Simulation summary

Within MACE-MPA-0 (machine-learned potential), ordered Hg0.75Zn0.25S0.75Te0.25 [Pm] is found to have a formation energy of -0.26 eV atom⁻¹.
Sc4CSeS [Imma] was studied in PET-MAD-S 1.6 (machine-learned potential), where its formation energy equals -1.36 eV atom⁻¹.
Within DFT (PBEsol), Ni5Mn2Fe3 [P3m1] (remark: doubtful) is found to have a formation energy of 0.00 eV atom⁻¹.
AgMoZr2 [P4/mmm] was studied in LAK (remark: doubtful: it includes the strain energy of another functional's geometry), where its formation energy equals 0.02 eV atom⁻¹.
Within r²SCAN+rVV10+SOC, Sn2InLu [P4/nmm] (remark: doubtful: it includes the strain energy of another functional's geometry) is found to have a formation energy of -0.38 eV atom⁻¹.
In4GaP3As2 [Imm2] was studied in MS0 (remark: doubtful: it includes the strain energy of another functional's geometry), where its formation energy equals -0.26 eV atom⁻¹.
Within DFT (LDA), ordered Al2In0.5Ga0.5N [P-6m2] (remark: doubtful: it includes the strain energy of another functional's geometry) is found to have a formation energy of -0.53 eV atom⁻¹.
Within HSE06+D3(BJ), C14H10N4S4 [C2/m] (remark: doubtful: it includes the strain energy of another functional's geometry) is found to have a formation energy of 0.14 eV atom⁻¹.
Within DFT (PBEsol), In2CuAg2Co [P3m1] is found to have a formation energy of 0.13 eV atom⁻¹.
Pt4CoFe3 [C2/m] was studied in DFT (PBEsol), where its formation energy equals -0.18 eV atom⁻¹.
Within DFT (PBEsol), Ti3Ta2C2N3 [P3m1] is found to have a formation energy of -1.01 eV atom⁻¹.
SnPb2STeSe [Cm] was studied in MACE-MPA-0 (machine-learned potential), where its formation energy equals -0.45 eV atom⁻¹.
NbAg3 [Fm-3m] was studied in DFT (r2SCAN), where its formation energy equals 0.39 eV atom⁻¹.
Within hybrid DFT (HSE06), BiAu3Te4 [C2/m] (remark: doubtful: it includes the strain energy of another functional's geometry) is found to have a formation energy of -0.09 eV atom⁻¹.
Within PET-OMAD-S+D3(BJ) (machine-learned potential), ordered CdS0.25Se0.5Te0.25 [P-4m2] is found to have a formation energy of -0.46 eV atom⁻¹.
AuPd5P [P4/mmm] was studied in DFT (PBEsol), where its formation energy equals -0.34 eV atom⁻¹.
Sb2NaTe4 [P3m1] was studied in DFT (r2SCAN) (remark: doubtful: it includes the strain energy of another functional's geometry), where its formation energy equals -0.13 eV atom⁻¹.
Within DFT (PBEsol), RhRuHf6 [I4/mmm] is found to have a formation energy of -0.37 eV atom⁻¹.
Within OFR2, Mn2AlPt [P4/mmm] (remark: not the ground state) is found to have a formation energy of -0.45 eV atom⁻¹.
Within DFT (LDA), Y4SnS7 [P-3m1] (remark: doubtful: it includes the strain energy of another functional's geometry) is found to have a formation energy of -1.85 eV atom⁻¹.
Within vdW-DF, cubic vanadium carbide is found to have a formation energy of -0.55 eV atom⁻¹. In the lab, VC (Fm-3m) shows a formation enthalpy of -101 kJ/mol (298 K).
Sn5Au6 [C2/c] was studied in hybrid DFT (HSE06) (remark: doubtful: it includes the strain energy of another functional's geometry), where its formation energy equals -0.06 eV atom⁻¹.
Within DFT (r2SCAN), Mn3Al3SiGe2 [Aem2] is found to have a formation energy of -0.13 eV atom⁻¹.
Within hybrid DFT (HSE06), Pt2Si3 [P-3m1] (remark: doubtful: it includes the strain energy of another functional's geometry) is found to have a formation energy of -0.37 eV atom⁻¹.
Au4NiPt5 [P4/mmm] was studied in DFT (PBEsol), where its formation energy equals 0.04 eV atom⁻¹.
FeNaK2Br6 [Fm-3m] was studied in hybrid DFT (HSE06) (remark: not the ground state), where its formation energy equals -1.43 eV atom⁻¹.
Within rev-vdW-DF2, Sn4Mg3GeO8 [Pm] is found to have a formation energy of -1.79 eV atom⁻¹.
Within PET-MAD-S 1.6+D3(BJ) (machine-learned potential), KrF3 [P2_1/c] is found to have a formation energy of -0.03 eV atom⁻¹.
Within MACE-MPA-0 (machine-learned potential), U2N2Te [P-3m1] is found to have a formation energy of -1.33 eV atom⁻¹.
ordered LiAlSe0.5S1.5 [P1] (ordered P1 structure with 58% unlike-atom pairs) was studied in BLYP (remark: doubtful: it includes the strain energy of another functional's geometry), where its formation energy equals -1.33 eV atom⁻¹.
Within vdW-DF-cx, VRuFe2 [P4/mmm] (remark: doubtful: it includes the strain energy of another functional's geometry) is found to have a formation energy of -0.08 eV atom⁻¹.
Within LAK, In2Ag3 [P-3m1] (remark: doubtful: it includes the strain energy of another functional's geometry) is found to have a formation energy of 0.05 eV atom⁻¹.